DFT results

r²SCAN run on Al9O16As (P3, No. 143) finished: volume = 10 Å³ per atom